First-principles data

[r2SCAN] YBi2HO4 [#123]: magnetic moment = 0.00 μB per atom
[r2SCAN] Pd2In3 [#164]: density = 9.26 g/cm³, energy above competing phases = -40 meV/atom, cohesive energy = 3.63 eV/atom, states at Fermi level = 0.27 per eV per atom